DFT results

| compound | system | method | remark | height of the mobile cation above the layer's middle [Å] |
|---|---|---|---|---|
| single CuInP2S6-type layer of CuInP2S6 | -1% in-plane biaxial strain, relaxation started from the polar phase, upward polarization | PBEsol | the same calculation in r2SCAN+rVV10 missed its lab check | 1.375 |
| a CuInP2S6-type monolayer of CuInP2Se6 | relaxed from a polar start, dipole pointing up | r2SCAN | the same calculation in r2SCAN+rVV10 missed its lab check; another form is lower than the polar one | 1.345 |